At the harmonic transition-state theory on RPBE//rev-vdW-DF2 level, the reaction Ir(C2H4)2(Cp)* + O* → Ir(C2H4)2* + cyclo[CH(O)CHCHCHCH]* on Ir(111) precovered with 5.0 O per nm² (1.61 nm² cell) (remark: the path may rise further; only an estimate, as no saddle converged; may be too fast, as any rise to the separated fragments isn't counted) shows a log10 of the forward rate constant in s⁻¹ (200 °C, per site at unit coverages) of -4.0, a log10 of the forward rate constant in s⁻¹ (300 °C, per site at unit coverages) of -0.9 and a log10 of the forward rate constant in s⁻¹ (400 °C, per site at unit coverages) of 1.3.
According to harmonic transition-state theory on optB88-vdW//rev-vdW-DF2, the reaction Ru(CH3)Cp(CO)2* + H* → RuCp(CO)2* + CH4* on Ru(0001) precovered with 10.1 H per nm² (supercell area of 1.59 nm²) (remark: the same calculation in rev-vdW-DF2 missed its lab check on clean surfaces' barriers; the search may have missed a lower arrangement of the layer; may be too fast, as any rise to the separated fragments isn't counted) has a log10 of the forward rate constant in s⁻¹ (200 °C, per site at unit coverages) of 2.5, a log10 of the forward rate constant in s⁻¹ (300 °C, per site at unit coverages) of 4.5 and a log10 of the forward rate constant in s⁻¹ (400 °C, per site at unit coverages) of 6.0.